Simulation summary

crystal & symmetry & functional & remark & energy of formation [eV per atom] \\
\hline
Cu$_{3}$Nb$_{2}$Ti$_{2}$ & P3m1, No. 156 & PET-MAD-S 1.6 (machine-learned potential) & - & 0.0 \\
Co2Ir6Ni & Fmmm & PET-OMat-S (machine-learned potential) & - & 0.0 \\
Zn$_{2}$Ir$_{2}$TiHfMg$_{2}$ & P$\bar{4}$m2, No. 115 & r2SCAN meta-GGA & - & -0.5 \\
NbCr3C4 & Pm-3m & SCAN+rVV10 & doubtful & 0.0 \\
WTi$_{4}$C$_{2}$N$_{3}$ & R3m, No. 160 & PET-OMat-S (machine-learned potential) & - & -1.1 \\
Fe$_{2}$CsP$_{2}$ & I4/mmm, No. 139 & r2SCAN meta-GGA & - & -0.4 \\
Ag$_{2}$SiSe$_{3}$ & Cmc2$_{1}$, No. 36 & r2SCAN meta-GGA & - & -0.3 \\
Hf$_{4}$N$_{2}$O$_{5}$ & I4cm, No. 108 & MACE-MPA-0 (machine-learned potential) & - & -3.1 \\